{"formula": "diffusion of the interstitial N along the coincidence interface of RuAl(110) with N-terminated TiN(111)", "case": "matched at 13:21 surface cells, rotated by 11.3°, TiN strained by 1.7% and -1.2%", "xc": "RPBE", "remark": "the same calculation in r2SCAN missed its lab check; an idealized interface", "defect segregation energy with respect to bulk RuAl (negative = bound) [eV]": -0.20}